Task: estimate the r2SCAN on HSE06 geometries result for Al on Sn's site next to Ta on Sn's site in rutile SnO2 (space group P42/mnm) (charge +1, spin 1/2, about Cs symmetry, nucleus: Sn with 6 O at 2.05 to 2.10 Å, 4.64 Å from the atom with the most spin, mean of 2 alike) (remark: the isotropic part lacks core polarization).
Answer: isotropic ¹¹⁹Sn hyperfine coupling a 52.2 MHz and axial ¹¹⁹Sn hyperfine coupling b (A∥ = a + 2b) -0.71 MHz